DFT results

r2SCAN run on tetragonal manganese iridium germanide (Mn2Ir3Ge2) in I4/mmm finished: V/N = 15 Å3/atom
HSE06 run on monoclinic AgAuInGaO4 in P2/c finished: calculated electronic band gap = 1.4 eV
r2SCAN run on orthorhombic Sc-Pd-Al compound ScPdAl in Pnma finished: net magnetic moment μ = 0.0 μB/atom
RPBE run on cubic nickel hydride (Ni8H7) in Fm-3m, (111) face finished: ΔE_H (RPBE) = -0.49 eV